When the (11-22) surface of PbMg2I6 (P-31m) is calculated with r2SCAN+rVV10, the surface energy per unit area is 0.23 J/m².
When 3R-ZnIn₂S₄ (compare: structure) is calculated with PBE against the same structure, the energy with respect to the lower-energy polymorph reported for the trial (PBE) is 46 meV/atom.
We ran r2SCAN on Pr2Pt4P3 (I-4m2) (remark: 4f levels left out) and found that its calculated band gap is 0.00 eV.
We ran r2SCAN on the Ti-Co-Ga compound Ti₂CoGa₈ (P4/mmm) and found that its crystal density is 7.13 g/cm³, its decomposition energy ΔE_d (compound minus competing phases) is 22 meV/atom, its crystal binding energy relative to isolated atoms is 3.67 eV/atom and its total density of states (TDOS) at E_F is 0.36 per eV per atom.
When Cs₃B₂C₆ (R3̄m) is calculated with r2SCAN+rVV10, the crystal density is 2.26 g/cm³, the crystal binding energy relative to isolated atoms is 5.65 eV/atom and the total density of states (TDOS) at E_F is 0.36 per eV per atom.
We ran HSE06 on RbOH (Pnma) and found that its calculated band gap is 5.03 eV.
We ran r2SCAN on gadolinium zirconium phosphide (GdZrP) (I4/mmm) and found that its net magnetic moment μ is 0.00 μ_B/atom.
When PbVO₃Br (Pca2₁) is calculated with HSE06, the calculated minimum vertical gap between the valence and conduction bands is 2.41 eV.
We ran r2SCAN on aluminum molybdenum oxide (Al₂Mo₃O₁₂) (R3̄) and found that its calculated minimum vertical gap between the valence and conduction bands is 4.27 eV.
We ran our DFT code (PBEsol) on Si: the Si(001) surface with 1 N, 2 O and 2 H added, structure bc906b and found that its total energy change from the initial state is -3.49 eV.
When copper magnesium tantalum oxide (Cu₃Mg₂TaO₆) (C2/m) is calculated with r2SCAN, the ΔH_f is -2.10 eV/atom.
We ran our DFT code (r2SCAN) on BP:Be ([Be] = 10^19 cm⁻³, growth temperature 1100 °C, anion share 0.4) and found that its log₁₀ of the hole density in cm⁻³ is 18.85 and its dopant supersaturation is -0.144 eV.
When WSe₂:Nb ([Nb] = 10^20.4 cm⁻³, growth temperature 1000 °C, anion share 0.85) is calculated with VASP (PBEsol with hybrid band edges), the log₁₀ of the hole density in cm⁻³ is 20.40, the solid solubility as log10(atoms/cm³) is 20.62 and the dopant supersaturation is -0.126 eV.
When HgBe12S13 (R3) is calculated with HSE06, the net magnetic moment μ is 0.00 μ_B/atom.
When CuAlSiSe₄ (I4̄) is calculated with r2SCAN+rVV10, the atomic volume is 22.8 Å³/atom.
When LaTeBr (Pnma) is calculated with HSE06, the calculated band gap is 1.37 eV.